DFT results

Q: What does DFT (PBE) give for CdMgO4Zn2 in Pm, #6 ((100) in-plane biaxial strain of +3%) (remark: doubtful)?
A: The hole effective mass (harmonic mean over directions) is 0.549 m0.

Q: What does r2SCAN meta-GGA give for C8Si7Sn in P3m1, #156 ((0001) in-plane biaxial strain of -2.4%)?
A: The hole effective mass (harmonic mean over directions) is 0.600 m0, the strain energy Es is 23.44 meV atom⁻¹ and the half-trace of the in-plane stress tensor (compression negative) is -14.91 GPa.

Task: estimate the r2SCAN+rVV10 result for GeTe4Zr in Cmc21, #36.
Answer: hole effective mass (harmonic mean over directions) 0.385 m0

Q: What does DFT (PBE) give for TiSiP2O in Cc (remark: doubtful: the gap is so narrow that the bands may be inverted)?
A: The hole effective mass (harmonic mean over directions) is 0.248 m0.

Q: What does DFT (PBE) give for tetragonal NaO3Ta (remark: doubtful)?
A: The hole effective mass (harmonic mean over directions) is 1.690 m0.

Task: estimate the DFT (PBE) result for CaSrZr2O6 in P4/mmm (at 3 GPa) (remark: doubtful).
Answer: hole effective mass (harmonic mean over directions) 1.280 m0

Q: What does LAK give for Al2AsP in Cm, #8?
A: The hole effective mass (harmonic mean over directions) is 0.339 m0.

Q: What does DFT (PBE) give for K6ZnS4 in P63mc (-0.75% uniaxial strain along [11-20]) (remark: doubtful)?
A: The hole effective mass (harmonic mean over directions) is 1.401 m0.

Task: estimate the DFT (PBEsol) result for Al2LaO6Y in I-42m, #121 ((001) in-plane biaxial strain of -0.5%).
Answer: hole effective mass (harmonic mean over directions) 1.043 m0, strain energy Es 0.656 meV atom⁻¹ and half-trace of the in-plane stress tensor (compression negative) -1.801 GPa

Task: estimate the DFT (PBE) result for BaCaO6Ti2 in Amm2, #38 (remark: doubtful).
Answer: hole effective mass (harmonic mean over directions) 1.301 m0

Task: estimate the DFT (PBE) result for wurtzite BP.
Answer: hole effective mass (harmonic mean over directions) 0.363 m0

Q: What does DFT (PBEsol) give for Br3ISr2 in P-6m2, #187 ((10-10) in-plane biaxial strain of +2.25%)?
A: The hole effective mass (harmonic mean over directions) is 2.530 m0.